Simulation summary

When CO adsorbed on the clean Ru(0001) surface (molecular adsorbate, areal density 0.99 nm⁻²) is calculated with RPBE, the min. d(C–Ru), adsorbate C to surface Ru is 1.89 Å.